compound	symmetry	system	functional	remark	result
NbCuSn	Pnma	-	r2SCAN	-	first-neighbor distance r(Cu–Sn) 2.49 Å; first-neighbor distance r(Nb–Cu) 2.79 Å
La8Sb3Te4S	R-3m	-	r2SCAN+rVV10	-	La 5d projected DOS at the Fermi level (states/eV per La atom) 0.69; La 4f projected DOS at the Fermi level (states/eV per La atom) 0.13; Sb 5s projected DOS at the Fermi level (states/eV per Sb atom) 0.002; Sb 5p projected DOS at the Fermi level (states/eV per Sb atom) 0.080; Te 5s projected DOS at the Fermi level (states/eV per Te atom) 0.003; Te 5p projected DOS at the Fermi level (states/eV per Te atom) 0.069
NaAg2AsO4	I-42m	-	r2SCAN	-	first-neighbor distance r(As–O) 1.70 Å; first-neighbor distance r(Na–O) 2.28 Å; first-neighbor distance r(Ag–O) 2.34 Å
Lu2Sc3S6	C2/m	-	r2SCAN	-	absorption cross section per particle volume (C_abs/V) for a small sphere immersed in water, 400 to 700 nm 15 μm²/μm³; absorption cross section per particle volume (C_abs/V) for a small sphere immersed in water, 700 to 1350 nm 27 μm²/μm³
AgPtIrO6	P-31c	iridium-193 Mössbauer spectra	r2SCAN	-	Ir isomer shift relative to Ir metal 0.58 mm/s
SnGe4O9	C2	-	r2SCAN+SOC	-	valence-band spin splitting 5 meV; CB spin splitting 49 meV
Cs2RbMn3Cl9	R-3m	-	r2SCAN+U+rVV10	-	largest sphere-integrated spin magnetic moment 4.47 μB
NiPtCu	Imm2	-	r2SCAN	metallic, and in good metals electrons carry most of the heat	bulk-to-shear modulus ratio 2.79; v_l 4.57 km/s; transverse wave speed c_T 2.25 km/s; average elastic wave velocity v_m 2.53 km/s; Debye temperature (Θ_D) 322 K; minimum lattice contribution to the thermal conductivity 0.93 W/mK